Q: What does DFT (LDA) give for Ga8Se7Te (P1, triclinic)?
A: The calculated widest gap near the Fermi level is 0.614 eV and the calculated gap between filled and empty levels is 0.614 eV.